1. ZrO2 (polar orthorhombic, No. 29) doped with Mg and Nb on 6.25% and 12.5% of the cation sites respectively, stress-free, single Zr26Nb4Mg2O64 special quasirandom structure, collective polarization reversal through the Pbcm intermediate with oxygen crossing the cation planes: DFT-PBEsol (remark: not checked against measurements) energy barrier for polarization reversal 132.8 meV per formula unit, energy difference between the reversed and initial states at fixed dopant positions 4.7 meV per formula unit, half the switched polarization along c 68.5 μC/cm²
2. HfO2 (polar orthorhombic, No. 29) doped with Sc and W on 6.25% and 3.12% of the cation sites respectively, all stresses relaxed to zero, one SQS model Hf29Sc2WO64, homogeneous (not domain-wall) switching with polar and spacer layers swapped: HSE06 on r2SCAN+rVV10 geometries (remark: not checked against measurements; may be too low, as this method's own top may lie elsewhere; another path to the same state is lower) energy barrier for polarization reversal 37.8 meV per formula unit
3. (Be, Ge)-codoped w-GaN with Be on 25% and Ge on 25% of cation sites, zero stress, one Ga24Be12Ge12N48 SQS supercell, best unconstrained minimum-energy path found for switching 48 f.u.: r2SCAN+rVV10 (remark: not checked against measurements) energy barrier for polarization reversal 102.3 meV per formula unit
4. (Ca, Ti)-codoped w-AlN with Ca on 16.7% and Ti on 16.7% of cation sites, (0001)-oriented film at +3% biaxial strain, single Al32Ca8Ti8N48 special quasirandom structure, lowest unconstrained polarization-switching path found for 48 formula units: r2SCAN+rVV10 (remark: not checked against measurements) energy barrier for polarization reversal 38.4 meV per formula unit
5. Zn-substituted polar orthorhombic ZrO2 with Zn on 3.12% of cation sites and 1.56% of the O sites vacant to compensate it, (001)-oriented film at +2% epitaxial strain, biaxial, one Zr31ZnO63 special quasirandom structure, uniform switching through the Pbcm phase, oxygen ions passing through the cation planes: HSE06 on r2SCAN+rVV10 geometries (remark: not checked against measurements) energy barrier for polarization reversal 173.5 meV per formula unit
6. (Li, Sc)-codoped w-ZnO with Li on 4.17% and Sc on 4.17% of cation sites, cell relaxed to zero stress, single Zn44Li2Sc2O48 SQS, all units switched together via the layered hexagonal phase: DFT-r2SCAN (remark: not checked against measurements) energy barrier for polarization reversal 90.8 meV per formula unit, energy difference between the reversed and initial states at fixed dopant positions -0.1 meV per formula unit, half the switched polarization along c 83.3 μC/cm²
7. ZrO2, polar orthorhombic Pca21 structure, O sublattice 1.56% vacant with no charge compensation, (001) film at +2% biaxial strain, Zr32O63 cell, lowest unconstrained path found for polarization reversal in 32 formula units: r2SCAN+rVV10 (remark: not checked against measurements; the path passes a structure below both polar states; a path that begins at a vacancy wasn't tried) energy barrier for polarization reversal 20.9 meV per formula unit
8. polar orthorhombic (Pca21) ZrO2 with La on 3.12% of the cation sites and H on 1.56% of the anion sites, stress-free, one quasi-random Zr31LaO63H cell, uniform polarization reversal with oxygen crossing the cation planes, through Pbcm: DFT-PBEsol (remark: not checked against measurements) energy barrier for polarization reversal 133.4 meV per formula unit, energy difference between the reversed and initial states at fixed dopant positions -0.1 meV per formula unit, half the switched polarization along c 65.9 μC/cm²
9. ZrO2, polar orthorhombic phase (Pca21), (011) film, +3% biaxial strain, homogeneous switching with exchange of the polar and spacer layers: DFT (LDA) (remark: not checked against measurements) energy barrier for polarization reversal 44.6 meV per formula unit, half the switched polarization along c 49.0 μC/cm²
10. polar orthorhombic (Pca21) Hf0.5Zr0.5O2 with Ce on 12.5% of the cation sites, (111) film at -2% biaxial strain, one quasi-random Hf14Zr14Ce4O64 cell, uniform polarization reversal with the polar and spacer layers swapping roles: r2SCAN+rVV10 (remark: not checked against measurements) energy barrier for polarization reversal 24.9 meV per formula unit, energy difference between the reversed and initial states at fixed dopant positions 5.6 meV per formula unit, half the switched polarization along c 49.5 μC/cm², Ps along the film normal 29.5 μC/cm²
11. Gd-substituted polar orthorhombic HfO2 with Gd on 6.25% of cation sites and 1.56% of the O sites vacant to compensate it, (111) epitaxial film, biaxial strain of -2%, alloy modelled by one Hf30Gd2O63 SQS, spatially uniform switching via a tetragonal structure: DFT (LDA) (remark: not checked against measurements) energy barrier for polarization reversal 54.3 meV per formula unit, energy difference between the reversed and initial states at fixed dopant positions 25.6 meV per formula unit, half the switched polarization along c 54.1 μC/cm²
12. (Ca, Ti)-codoped w-Al0.67Sc0.33N with Ca on 8.33% and Ti on 8.33% of cation sites, cell relaxed to zero stress, single Al24Sc16Ti4Ca4N48 SQS, all units switched together via the layered hexagonal phase: HSE06 on r2SCAN+rVV10 geometries (remark: not checked against measurements) energy barrier for polarization reversal 59.8 meV per formula unit
13. Ga-substituted polar orthorhombic ZrO2 with Ga on 6.25% of cation sites and 1.56% of the O sites vacant to compensate it, (001)-oriented film at 0% biaxial strain, single Zr30Ga2O63 special quasirandom structure, lowest unconstrained polarization-switching path found for 32 formula units: DFT-PBEsol (remark: not checked against measurements) energy barrier for polarization reversal 22.7 meV per formula unit
14. Hf0.5Zr0.5O2, polar orthorhombic phase (Pca21), film orientation (011), biaxial strain -3%, one Hf16Zr16O64 SQS, switching path: uniform, polar ↔ spacer layer swap: HSE06 on r2SCAN+rVV10 geometries (remark: not checked against measurements) energy barrier for polarization reversal 37.9 meV per formula unit
15. Y-substituted polar orthorhombic HfO2 with Y on 12.5% of cation sites and 3.12% of the O sites vacant to compensate it, film orientation (001), biaxial strain -2%, one Hf28Y4O62 SQS, switching path: uniform, polar ↔ spacer layer swap: r2SCAN+rVV10 (remark: not checked against measurements; includes an atom's hop to another site) energy barrier for polarization reversal 53.2 meV per formula unit, energy difference between the reversed and initial states at fixed dopant positions 40.9 meV per formula unit, half the switched polarization along c 46.4 μC/cm²
16. Mg-substituted polar orthorhombic Hf0.75Zr0.25O2 with Mg on 6.25% of cation sites and 3.12% of the O sites vacant to compensate it, stress-free, single Hf23Zr7Mg2O62 special quasirandom structure, collective polarization reversal through the Pbcm intermediate with oxygen crossing the cation planes: r2SCAN+rVV10 (remark: not checked against measurements) energy barrier for polarization reversal 160.1 meV per formula unit, energy difference between the reversed and initial states at fixed dopant positions 13.9 meV per formula unit, half the switched polarization along c 69.3 μC/cm²
17. Mg-substituted polar orthorhombic Hf0.5Zr0.5O2 with Mg on 6.25% of cation sites and 3.12% of the O sites vacant to compensate it, (111)-oriented film at 0% epitaxial strain, biaxial, one Hf15Zr15Mg2O62 special quasirandom structure, uniform switching through the Pbcm phase, oxygen ions passing through the cation planes: DFT-r2SCAN (remark: not checked against measurements) energy barrier for polarization reversal 170.5 meV per formula unit, energy difference between the reversed and initial states at fixed dopant positions 19.0 meV per formula unit, half the switched polarization along c 70.0 μC/cm²
18. polar orthorhombic (Pca21) ZrO2 with N on 3.12% of the anion sites and H on 3.12% of the anion sites, stress-free, Zr32O60N2H2 cell, lowest unconstrained path found for polarization reversal in 32 formula units: DFT (LDA) (remark: not checked against measurements; its saddle is one of uniform reversal) energy barrier for polarization reversal 28.9 meV per formula unit
19. polar orthorhombic (Pca21) HfO2 with Y on 3.12% of the cation sites and P on 3.12% of the cation sites, stress-free, one quasi-random Hf30YPO64 cell, uniform polarization reversal with oxygen crossing the cation planes, through Pbcm: r2SCAN+rVV10 (remark: not checked against measurements) energy barrier for polarization reversal 172.6 meV per formula unit, energy difference between the reversed and initial states at fixed dopant positions 4.0 meV per formula unit, half the switched polarization along c 74.3 μC/cm²
20. In-substituted polar orthorhombic HfO2 with In on 6.25% of cation sites and 1.56% of the O sites vacant to compensate it, (111)-oriented film at +2% epitaxial strain, biaxial, one Hf30In2O63 special quasirandom structure, uniform switching through the Pbcm phase, oxygen ions passing through the cation planes: DFT-r2SCAN (remark: not checked against measurements) energy barrier for polarization reversal 208.7 meV per formula unit, energy difference between the reversed and initial states at fixed dopant positions 13.1 meV per formula unit, half the switched polarization along c 72.8 μC/cm²
21. polar orthorhombic (Pca21) ZrO2 with Ca on 6.25% of the cation sites and Ta on 12.5% of the cation sites, stress-free, one quasi-random Zr26Ta4Ca2O64 cell, uniform polarization reversal with oxygen crossing the cation planes, through Pbcm: DFT-PBEsol (remark: not checked against measurements) energy barrier for polarization reversal 130.8 meV per formula unit, energy difference between the reversed and initial states at fixed dopant positions 3.1 meV per formula unit, half the switched polarization along c 68.7 μC/cm²
22. polar Pca2₁ HfO2 with cation-site Sc and anion-site H fractions of 3.12% and 1.56% respectively, all stresses relaxed to zero, one SQS model Hf31ScO63H, homogeneous (not domain-wall) switching with polar and spacer layers swapped: DFT (LDA) (remark: not checked against measurements; another path to the same state is lower) energy barrier for polarization reversal 139.5 meV per formula unit
23. polar orthorhombic (Pca21) Hf0.5Zr0.5O2 with Se on 1.56% of the anion sites, stress-free, single Hf16Zr16O63Se special quasirandom structure, collective polarization reversal through the Pbcm intermediate with oxygen crossing the cation planes: DFT (LDA) (remark: not checked against measurements) energy barrier for polarization reversal 127.9 meV per formula unit, energy difference between the reversed and initial states at fixed dopant positions 0.5 meV per formula unit, half the switched polarization along c 65.2 μC/cm²
24. HfO2 (polar orthorhombic, No. 29) doped with Mg and Nb on 3.12% and 6.25% of the cation sites respectively, all stresses relaxed to zero, one SQS model Hf29Nb2MgO64, homogeneous (not domain-wall) switching with polar and spacer layers swapped: r2SCAN+rVV10 (remark: not checked against measurements; another path to the same state is lower) energy barrier for polarization reversal 79.6 meV per formula unit